Computed values

Formula, Symmetry, System, Method, Remark, Result
a-InGaZnO4 cooled at a rate of 3 × 10¹² K/s, -, "Ga atom (bonded to 6 O; to 5 O without the defect; 2.41 Å from the defect) at interstitial H (charge -1; as a hydroxyl; nearest metals Ga at 2.4 Å, Ga at 2.5 Å, Zn at 2.5 Å, Ga at 2.6 Å and In at 2.7 Å)", r²SCAN, "such values missed their lab check; a learned potential made the glass; metals trap two of the electrons, and in HSE06 such forms are almost never as stable as charge +1; includes a lasting rearrangement of the glass", ⁷¹Ga quadrupolar coupling constant C_Q 17.1 MHz; electric field gradient asymmetry parameter 0.80
3-atom Pt cluster on TiN(111) terminated by a complete F layer at the positions of the next N layer, -, "most stable isomer identified, with any surface reaction", r²SCAN+rVV10, "may include a change of the surface itself; it reacts with the surface, and a lower structure may well be missing; an idealized termination", "smallest Pt-Pt separation within the cluster 2.65 Å; shortest interatomic distance to Ti in the surface 2.24 Å; Σq_Bader over the cluster atoms -2.42 e; net Hirshfeld spin moment of the cluster 0.1 Bohr magnetons; adhesion energy of the cluster to the support, without cluster relaxation energy (positive = attractive) 6.74 eV"
"missing O atom with 2 H atoms added, near the boundary of amorphous HfO2 on amorphous In3GaZn2O8", -, distance from interface 2 into the amorphous HfO2: 0.0 Å, HSE06, one site in one model; includes a wider rearrangement of the stack; a lower structure may be missing; the passivant doesn't stay bonded at the defect; a nearby site is lower; a lower state of another sort isn't counted; not checked against measurements, "total binding energy with respect to 2 isolated H atoms (positive = stable), Fermi level at the a-In3GaZn2O8 valence band edge 9.74 eV; EB (positive = exothermic binding) from 2 atomic H, midgap EF in a-In3GaZn2O8 7.48 eV; energy required to remove 2 H as free atoms, with EF at the CBM of amorphous In3GaZn2O8 5.22 eV"
Ta3B4, Immm, r2SCAN-optimized geometry with lattice parameters a < b < c, LAK, -, "ρ₀λ product along a (constant mean free path approximation) 8.96 ×10⁻¹⁶ Ω m²; b-axis ρ₀λ figure of merit in the constant-mean-free-path approximation 11.2 ×10⁻¹⁶ Ω m²; resistivity–mean free path product for transport along c, constant-λ approximation 12.9 ×10⁻¹⁶ Ω m²; product of bulk resistivity and electron mean free path ρ0λ (constant λ, conductivity averaged over directions) 10.8 ×10⁻¹⁶ Ω m²"